First-principles data

Task: estimate the CCSD(T)//ωB97X-D3(BJ) result for gaseous ZnBrI (name: bromoiodozinc) (remark: not checked against measurements).
Answer: adiabatic ionization energy 9.86 eV and adiabatic electron affinity 1.21 eV

Task: estimate the B2GP-PLYP-D3(BJ)//ωB97X-D3(BJ) result for gaseous Ir(OAc)2 (name: bis(acetato)iridium) (remark: not checked against measurements).
Answer: adiabatic ionization energy 8.00 eV, vertical electron affinity 1.18 eV, adiabatic electron affinity 1.29 eV and anion vertical detachment energy 1.47 eV

Q: What does B2GP-PLYP-D3(BJ)//ωB97X-D3(BJ) give for gaseous Co(SiCl3)(CO) (name: carbonyl(trichlorosilyl)cobalt) (remark: not checked against measurements; spin-contaminated)?
A: The adiabatic ionization energy (the cation is rearranged) is 7.69 eV, the adiabatic electron affinity is 2.01 eV and the anion vertical detachment energy is 2.26 eV.

Q: What does B2GP-PLYP-D3(BJ)//ωB97X-D3(BJ) give for gaseous SeS2 (name: selenium disulfide) (remark: not checked against measurements)?
A: The adiabatic ionization energy (the cation is rearranged) is 8.42 eV, the vertical electron affinity is 2.66 eV and the anion vertical detachment energy is 2.83 eV.

Task: estimate the ωB97M-V//ωB97X-D3(BJ) result for gaseous NiF(dmamp) (name: (1-dimethylamino-2-methyl-2-propoxo)fluoronickel) (remark: not checked against measurements).
Answer: adiabatic ionization energy 8.38 eV, adiabatic electron affinity 0.83 eV and anion vertical detachment energy 1.16 eV

Task: estimate the PBE0-D3(BJ)//ωB97X-D3(BJ) result for gaseous RuMeF2 (name: difluoro(methyl)ruthenium) (remark: not checked against measurements; a ground state's spin is unsure).
Answer: adiabatic ionization energy 9.55 eV

Q: What does ωB97M-V//ωB97X-D3(BJ) give for gaseous BEtCl (name: chloro(ethyl)boron)?
A: The adiabatic ionization energy is 6.43 eV.

Q: What does ωB97M-V//ωB97X-D3(BJ) give for gaseous BCl(dmae) (name: chloro(2-dimethylaminoethoxo)boron) (remark: not checked against measurements)?
A: The adiabatic ionization energy is 4.16 eV.